First-principles data

## LiRh6BP3 [P-6m2]
r2SCAN meta-GGA results
formation energy: -0.67 eV/atom

## BaPtSb2 [Cmcm]
r2SCAN+rVV10 results
formation energy: -0.95 eV/atom

## AgHfF5 [I-4]
DFT (PBEsol) results
formation energy: -2.88 eV/atom

## BaSi3 [P6_3/mmc]
r2SCAN+rVV10 results
formation energy: -0.26 eV/atom